Computed values

| Crystal | System | Method | Remark | Result |
|---|---|---|---|---|
| amorphous InGaZnO4 (cooled at 270 K/ps) | O atom (bonded to 1 In and 3 Zn; 3.48 Å from the defect) at two interstitial H from a split H2 (charge 0; as one H on metal and a hydroxyl; the metals nearest to either H are Zn at 1.7 Å, In at 2.1 Å, Zn at 2.5 Å, Zn at 2.5 Å and In at 2.7 Å) | r2SCAN | such values missed their lab check; a learned potential made the glass | NQCC C_Q for ¹⁷O 1.50 MHz; quadrupolar asymmetry parameter η_Q 0.56 |
| a-GaZnO (Ga:Zn = 1:1) | O atom (bonded to 2 Ga and 1 Zn at 1.83 to 1.95 Å) (the lower in coupling of 2 such), defect-free, melt-quenched sample 3 | r2SCAN with semicore states | such values missed their lab check; a learned potential made the glass | NQCC C_Q for ¹⁷O 4.00 MHz |
| a-InGaO (In:Ga = 2:1) | O atom (bonded to 3 In; 3.95 Å from the defect) at an O vacancy (charge 0; the missing O was bonded to 2 In and 1 Ga; nearest metals Ga at 1.6 Å, In at 2.0 Å, In at 2.6 Å, In at 3.1 Å and In at 3.4 Å) | HSE06 on r2SCAN geometries | such values missed their lab check; a learned potential made the glass | NQCC C_Q for ¹⁷O 5.86 MHz |
| amorphous In-Ga oxide (In:Ga = 1:2) | O atom (bonded to 3 Ga; 3.06 Å from the defect) at interstitial H (charge -1; as a hydroxyl; nearest metals Ga at 2.5 Å, In at 2.7 Å, Ga at 2.8 Å, Ga at 3.0 Å and In at 3.1 Å) | HSE06 on r2SCAN geometries | such values missed their lab check; a learned potential made the glass; metals trap two of the electrons, and in HSE06 such forms are almost never as stable as charge +1 | NQCC C_Q for ¹⁷O 5.66 MHz |
| amorphous 1:2:1 indium-gallium-zinc oxide | O atom (bonded to 1 In and 2 Ga; 3.17 Å from the defect) at an O vacancy (charge 0; the missing O was bonded to 1 In and 2 Ga; nearest metals Ga at 1.6 Å, Ga at 1.6 Å, In at 2.9 Å, Ga at 3.1 Å and Zn at 3.1 Å) | HSE06 on r2SCAN geometries | such values missed their lab check; a learned potential made the glass | NQCC C_Q for ¹⁷O 6.05 MHz |
| a-InGaO (In:Ga = 1:5) | O atom (bonded to 3 Ga at 1.85 to 1.96 Å), defect-free, melt-quenched sample 5 | r2SCAN with semicore states | such values missed their lab check; a learned potential made the glass | NQCC C_Q for ¹⁷O 6.57 MHz |
| a-GaZnO (Ga:Zn = 2:1) | O atom (bonded to 2 Ga and 2 Zn; to 1 Ga and 2 Zn without the defect; 3.29 Å from the defect) at an O vacancy holding one H (charge -1; as H on metal; the missing O was bonded to 3 Ga; nearest metals Ga at 1.2 Å, Ga at 1.8 Å, Ga at 2.8 Å, Ga at 2.9 Å and Zn at 3.5 Å) | r2SCAN | such values missed their lab check; a learned potential made the glass; metals trap two of the electrons; the sign means little, as η is near 1 | NQCC C_Q for ¹⁷O -1.85 MHz; quadrupolar asymmetry parameter η_Q 0.99 |
| a-GaZnO (Ga:Zn = 5:1) | O atom (bonded to 2 Ga and 1 Zn at 1.84 to 1.99 Å), defect-free, melt-quenched sample 7 | LAK on r2SCAN geometries | such values missed their lab check; a learned potential made the glass | NQCC C_Q for ¹⁷O 4.59 MHz |